According to PBEsol, the band of the antisymmetric deformation of CH3 bonded to C (4 modes per cell) at the reacting site after the step O-H* + Hf(MeCp)2Me(OMe) → O-Hf(MeCp)2(OMe)* + CH4 on α-cristobalite SiO2(101) with 4.9 single silanols per nm² (1.6 nm² cell) (remark: not checked against measurements; the product may have lower forms; rough, from few k-points) has an in-plane IR intensity per cell (x + y) of 13 km/mol. According to r2SCAN, a Zn atom (bonded to 4 O; 3.92 Å from the defect) at an O vacancy holding one H (charge -1; as H on metal; the missing O was bonded to 1 In, 1 Ga and 1 Zn; nearest metals Zn at 2.0 Å, In at 2.1 Å, Ga at 2.2 Å, Ga at 2.6 Å and Ga at 2.9 Å) in glassy InGaZnO4 (remark: such values missed their lab check; a learned potential made the glass; it may ionize in a larger cell; metals trap two of the electrons, and in HSE06 such forms are almost never as stable as charge +1) has an electric quadrupole interaction constant C_Q(⁶⁷Zn) of -20.3 MHz and a quadrupolar asymmetry parameter ηQ of 0.28. According to HSE06-D3(BJ)//r²SCAN+rVV10, the reaction C4H12NOSi* + H2O → C4H13NOSi + OH* at a full inhibitor layer of bis(dimethylamino)dimethylsilane (bound by SiMe2(NMe2)2 + H* → SiC4H12N* + C2H7N; 2.3 per nm²) on monoclinic ZrO2(-111), hydroxylated (4.5 bridging OH per nm²) (1.33 nm² cell) (remark: r2SCAN+rVV10 missed its lab check on layers' densities and losses) has a ΔE_rxn (separated reactants → adsorbed products) of -0.15 eV, an energy of the separated products relative to the separated reactants of 1.41 eV and an energy of desorption of the volatile product of 1.56 eV. According to r²SCAN+rVV10, a surface Ru atom (bonded to 9 Ru, and to O of the adsorbate; level with the adsorbate-free surface's top heavy atom; one of 3 alike) beside intact adsorbed O2 on clean (0001) surface of ruthenium (coverage 0.99 per nm²) (remark: at best metastable, as a reacted form is lower) has a min. Ru-Ru bond distance of 2.59 Å, a longest Ru-Ru bond distance of 2.76 Å and a Ru–O bond length to the adsorbate of 2.09 Å. According to a mean-field microkinetic model on r²SCAN+rVV10//rev-vdW-DF2 (worse than guessing on published processes), thermal ALD of TiSi2 on Si-terminated C54-TiSi2(111) from Ti(N(CH3)2)3Cp, then Si2H6 (doses: 10 Pa for 2 s then 100 Pa for 10 s, with 5 s purges) (remark: this model missed its lab check; the model has no sink for the precursor's carbon, so any that stays limits growth; saturation is unsure, as dense layers rebuild the surface; no growth of TiSi2, with solid SiC favoured; that may be false, as this functional puts deposition too far uphill) has a net Si loading per cycle at T = 400 °C of 0.00 atoms/nm² and a net Ti loading per cycle at T = 400 °C of 0.00 atoms/nm². At the PBEsol level, Al-site Si at the symmetric tilt grain boundary with (101) boundary plane and [010] tilt axis in θ-CuAl2 (one solute atom per 0.92 nm²) (remark: not checked against measurements; a lower structure of the clean boundary exists) shows a solute-induced change in the work of separation per solute atom in the Rice-Wang model, lowest-energy site on either fracture surface (negative = embrittling) of -0.18 eV. According to r²SCAN+rVV10, a substrate-free HfO2 film 10 cation layers thick, cut parallel to the (-111) plane of the monoclinic P21/c crystal (bare) (remark: not checked against measurements; the k-mesh can miss a band edge) has an electron affinity (EA) based on the bulk conduction band edge, averaged over the top and bottom surfaces of 2.74 eV. According to r²SCAN+rVV10, a free-standing (0001) film of 10 cation layers cut from layered hexagonal (P63/mmc) ZnO (indexed on a 3.4 × 3.4 × 4.4 Å cell, bare) (remark: not checked against measurements) has a distance between cation planes 1 and 2, counting inward from the surface (average of top and bottom faces) of 2.175 Å, a distance between cation planes 2 and 3, counting inward from the surface (average of top and bottom faces) of 2.232 Å, a distance between cation planes 3 and 4, counting inward from the surface (average of top and bottom faces) of 2.218 Å, a distance between cation planes 4 and 5, counting inward from the surface (average of top and bottom faces) of 2.220 Å and a distance between cation planes 5 and 6, counting inward from the surface (average of top and bottom faces) of 2.219 Å. According to ωB97M-V//ωB97X-D3(BJ), the gas-phase dissociative ionization e⁻ + IrHCl → IrH⁺ + Cl + 2 e⁻ (remark: not checked against measurements) has a thermochemical threshold at 0 K of 12.22 eV.